Simulation summary

## a-InGaZnO4, O atom (bonded to 1 In, 1 Ga and 2 Zn; 3.00 Å from the defect) at an O vacancy holding one H (charge +1; as H on metal; the missing O was bonded to 1 In, 1 Ga and 1 Zn; nearest metals Ga at 2.0 Å, In at 2.3 Å, Zn at 2.5 Å, Ga at 2.8 Å and Ga at 3.2 Å)
r2SCAN results
remark: such values missed their lab check; a learned potential made the glass
¹⁷O quadrupole coupling constant (C_Q): -3.05 MHz
asymmetry parameter η of the electric field gradient tensor: 0.19

## gas-phase ion-pair formation e⁻ + Si(NH2)(OMe) → Si(NH2)⁺ + OCH3⁻ + e⁻
CCSD(T)//ωB97X-D3(BJ) results
remark: not checked against measurements
thermochemical reaction threshold ΔE(0 K): 9.93 eV

## amorphous multicomponent oxide with In, Ga and Zn cations in a mole ratio of 3:1:1, O atom (bonded to 4 In; 3.77 Å from the defect) at interstitial H (charge +1; as a hydroxyl; nearest metals Ga at 2.5 Å, Zn at 2.6 Å, In at 2.7 Å, In at 2.9 Å and In at 3.1 Å)
HSE06 on r2SCAN geometries results
remark: such values missed their lab check; a learned potential made the glass
¹⁷O quadrupole coupling constant (C_Q): -2.30 MHz

## α-cristobalite SiO2(101) with single silanols (one OH per surface Si) at 4.9 per nm², reaction O-H* + SiMe3Cl → O-SiMe3* + HCl (first ligand exchange), 1.63 nm² surface cell
RPBE//r2SCAN+rVV10 results
remark: r2SCAN+rVV10 missed its lab check on barriers
activation barrier relative to the adsorbed state: 1.27 eV
ETS relative to separated reactants: 1.38 eV
energy barrier of the reverse surface reaction, from adsorbed products: 0.86 eV
overall activation energy, largest rise from any state to a later one, with desorption included: 1.38 eV

## wurtzite AlN doped with La (8.33% of all cation sites), with the dopants filling adjacent c-planes in sequence, Al44La4N48 periodic cell, no epitaxial constraint, relaxed lattice
LDA results
longitudinal wave velocity along the c axis at constant electric displacement: 9.47 km s⁻¹

## complexation reaction [FeCl2(H2O)4] + Cl⁻ → [FeCl3(H2O)2]⁻ + 2 H2O in water
LC-ωPBE-D3(BJ)/SMD//B3LYP-D4 with no outer waters results
remark: the same calculation in ωB97M-V/SMD missed its lab check; the method's mean absolute error on like measurements is 8.8 log units
base-10 logarithm of the binding constant K at 25 °C: 8.7

## amorphous ternary oxide containing indium and zinc in a mole ratio of 1 to 1, Zn atom (bonded to 4 O; 3.87 Å from the defect) at an O vacancy (charge 0; the missing O was bonded to 3 In and 1 Zn; nearest metals Zn at 1.9 Å, In at 2.1 Å, In at 2.2 Å, In at 2.7 Å and Zn at 3.3 Å)
HSE06 on r2SCAN geometries results
remark: such values missed their lab check; a learned potential made the glass; the structure isn't a minimum in HSE06; it may ionize in a larger cell
zinc-67 quadrupolar coupling C_Q: 19.8 MHz

## gas-phase DI channel e⁻ + LaOBr → 2e⁻ + LaO⁺ + Br
r2SCAN-D4//ωB97X-D3(BJ) results
remark: not checked against measurements
thermochemical reaction threshold ΔE(0 K): 9.63 eV